Computed values

r²SCAN+rVV10 gives SiS₂(100) on top of MgF₂(101) a work of separation of 0.17 J/m², a shortest distance across of 2.90 Å and an interface dipole of -0.46 eV.

r²SCAN+rVV10 predicts that LiBr(110) on top of AlGaN₂(100) [wurtzite (11-20)] has a work of separation of 0.87 J/m², a shortest distance across of 1.91 Å and an interface dipole of -0.53 eV.

r²SCAN+rVV10 predicts that CuInS₂(110) on top of AlInP₂(112) [zincblende (110)], coincidence cell 2 has a work of separation of 1.61 J/m², a shortest distance across of 2.25 Å and an interface dipole of 0.08 eV.

r²SCAN+rVV10 predicts that Pm-3m HoRh(110) on Pnma Co2Si(100) has a work of separation of 3.69 J/m², a shortest distance across of 2.39 Å and a contact potential of -0.26 eV.